Calculated properties

HSE06 run on N_O centre near the interface of Al2O3-capped Al0.25Ga0.75N(0001), 4.7 Å into the amorphous Al2O3 from interface 1, the Ga face, (0001), of Al0.25Ga0.75N against Al2O3, at a site bonded to 3 Al (remark: one site in one model; this method missed its lab check; includes rebonding) finished: vertical level above valence band of Al0.25Ga0.75N (charge 0 to -1) = 2.95 eV, relaxation energy after the vertical transition (charge 0 to -1) = 1.62 eV, mass-weighted displacement ΔQ between the charge states (0/-1) = 3.6 amu^½ Å